crystal, space group, functional, formation energy [eV per atom], experiment
TaSe5, Cmcm, r2SCAN+D4, -0.44, -
CsV3O6(SeO3)2, P63, r2SCAN+U, -1.89, -
cinnabar CdTe, -, HSE06+D3, -0.41, "CdTe (zincblende, F-43m): formation enthalpy = -22.1 kcal/mol, or -0.479 eV/atom"
CdAl4As4S, Imm2, r²SCAN, -0.67, -
MnCo3B4, Pm, r²SCAN, -0.28, -
ilmenite-type MgGeO3, -, HSE06+D3, -2.31, MgGeO3 (phase not stated): formation enthalpy = -1208.3 kJ/mol (298 K)
MgMnTe2, P-4m2, r²SCAN, -0.82, -
NdMoO4, C2/c, HSE, -2.68, -
BeSnSb2, I-42d, HSE06+D3, 0.00, -
pyrochlore Mn2Sc2O7, -, r²SCAN, -2.87, -
Tl3NbS4, I-43m, HSE06+D3, -0.67, -
BaGe7N10, Pc, r²SCAN, -0.29, -
LiSr3RuO6, R-3c, r²SCAN, -2.46, -
La4Bi3Te, I4/mmm, r²SCAN, -1.47, -
Rb2MgSiTe4, I-42m, r²SCAN, -0.89, -
CuAl2S4, Fd-3m, r²SCAN, -0.96, -